{"formula": "Hf3VRh2", "sg": "P4/mmm", "xc": "r2SCAN meta-GGA", "states at Fermi level with spin-orbit coupling [per eV per atom]": 0.67, "cohesive energy with spin-orbit coupling [eV/atom]": 6.18}
{"formula": "La4Ir2Sn", "sg": "Cmcm", "xc": "r2SCAN meta-GGA", "states at Fermi level with spin-orbit coupling [per eV per atom]": 0.69}
{"formula": "HfRh4Zn2Sn", "sg": "P4/mmm", "xc": "r2SCAN meta-GGA", "states at Fermi level with spin-orbit coupling [per eV per atom]": 0.20}
{"formula": "CaNb6Sn6", "sg": "P6/mmm", "xc": "r2SCAN meta-GGA", "states at Fermi level with spin-orbit coupling [per eV per atom]": 0.38}
{"formula": "Pt4AgB", "sg": "C2/c", "xc": "r2SCAN meta-GGA", "states at Fermi level with spin-orbit coupling [per eV per atom]": 0.39}
{"formula": "Y3Pt3Si2", "sg": "Pnma", "xc": "r2SCAN meta-GGA", "states at Fermi level with spin-orbit coupling [per eV per atom]": 0.44, "cohesive energy with spin-orbit coupling [eV/atom]": 5.89}
{"formula": "PbNiOsO6", "sg": "P312", "xc": "r²SCAN+U", "states at Fermi level with spin-orbit coupling [per eV per atom]": 0.11}
{"formula": "WCrMn2Fe2Al2", "sg": "P-4m2", "xc": "r2SCAN meta-GGA", "states at Fermi level with spin-orbit coupling [per eV per atom]": 0.83, "cohesive energy with spin-orbit coupling [eV/atom]": 4.30}
{"formula": "Hf5MnCo4", "sg": "P4/mmm", "xc": "r2SCAN meta-GGA", "states at Fermi level with spin-orbit coupling [per eV per atom]": 0.45, "cohesive energy with spin-orbit coupling [eV/atom]": 5.53}
{"formula": "FePtO2", "sg": "R-3m", "xc": "r²SCAN+U", "states at Fermi level with spin-orbit coupling [per eV per atom]": 0.12}
{"formula": "La7RuPt4", "sg": "Cm", "xc": "r2SCAN meta-GGA", "states at Fermi level with spin-orbit coupling [per eV per atom]": 0.69, "cohesive energy with spin-orbit coupling [eV/atom]": 5.37}
{"formula": "AuCu3-type UGe3", "sg": "Pm-3m", "xc": "r2SCAN meta-GGA", "states at Fermi level with spin-orbit coupling [per eV per atom]": 0.69}